{"compound": "(112̄0) BaHfN₂ surface", "space_group": "#160", "system": "t_film = 9.1 Å", "method": "DFT-HSE06", "E_vac − E_VBM [eV]": 3.37}
{"compound": "K₃TaO₈", "space_group": "#121", "system": "substitutional titanium on the tantalum site (Ti_Ta), substituted fraction x = 1/4", "method": "optB88-vdW", "total spin moment per cell [Bohr magnetons]": 1, "largest local spin magnetic moment μ_spin [Bohr magnetons]": 0.140}